{"formula": "tetragonal Zr2Nb2AlGa", "sg": "P4/nmm", "xc": "r2SCAN meta-GGA", "density of states within about 0.4 eV of the Fermi energy [states/eV per atom]": 0.811}